Calculated properties

DFT-PBEsol run on indium selenide In₂Se in P3̄m1 finished: density of states N(E) averaged over approximately EF ± 0.2 eV = 0.311 states/eV per atom, mean Fermi velocity ⟨vF⟩ = 9.124 10⁵ m/s
DFT (LDA) run on hafnium zirconium niobium telluride HfZrNbTe₆ in P3m1, -0.8% biaxial strain parallel to (0001) finished: density of states N(E) averaged over approximately EF ± 0.2 eV = 0.494 states/eV per atom